Calculated properties

rutile titania, substitutional Mg on the Ti site, charge -1, spin 1/2, about Cs symmetry, nucleus: Ti with 6 O at 1.91 to 2.02 Å, 4.54 Å from the atom with the most spin, mean of 2 alike by PBEsol on HSE06 geometries (remark: this charge is never the stable one) → ⁴⁷Ti isotropic hyperfine coupling constant 0.00 MHz, ⁴⁷Ti anisotropic hyperfine coupling b (A∥ = a + 2b) -0.15 MHz, ⁴⁷Ti QCC -16.7 MHz, spin-up minus spin-down electron count in the atom's Voronoi cell -0.001 electrons
4H-SiC (P63mc), Ti on Si's site next to a vacancy of C, 4H polytype, charge +1, spin 1/2, on the hexagonal site of C and the quasi-cubic site of Si, about Cs symmetry, nucleus: Ti with 3 C at 2.00 to 2.13 Å, part of the defect and with the most spin by DD-PBE0 on HSE06 geometries (remark: transition-metal guests' couplings missed their lab check; much of the isotropic part may be the PAW potential's error; the orbital term is left out, and may be large) → ⁴⁷Ti isotropic hyperfine coupling constant 5.56 MHz
β-trisilicon tetranitride, Ti at an interstitial site, charge 0, spin 1, about Ci symmetry, nucleus: Ti with 6 N at 2.44 to 2.46 Å and 6 Si at 2.71 to 2.81 Å, part of the defect and with the most spin by PBEsol on HSE06 geometries (remark: transition-metal guests' couplings missed their lab check; this charge is never the stable one; much of the isotropic part may be the PAW potential's error; the orbital term is left out, and may be large) → ⁴⁷Ti isotropic hyperfine coupling constant -19.6 MHz
tetragonal strontium titanium oxide, substitutional Al on the Ti site, charge +1, spin 1, about C1 symmetry, nucleus: Ti with 6 O at 1.84 to 2.14 Å, 2.14 Å from the atom with the most spin, mean of 2 alike by r2SCAN on HSE06 geometries (remark: some of the distortion may be the host's own; in a test radical the isotropic part was over 25% off the all-electron value) → ⁴⁷Ti isotropic hyperfine coupling constant 1.56 MHz, ⁴⁷Ti anisotropic hyperfine coupling b (A∥ = a + 2b) -0.08 MHz
monoclinic hafnium dioxide, substitutional Ti on the Hf site, charge -2, spin 1, about C1 symmetry, nucleus: Ti with 7 O at 2.14 to 2.34 Å, part of the defect and with the most spin by HSE06 (remark: transition-metal guests' couplings missed their lab check; much of the isotropic part may be the PAW potential's error; the orbital term is left out, and may be large) → ⁴⁷Ti isotropic hyperfine coupling constant 40.6 MHz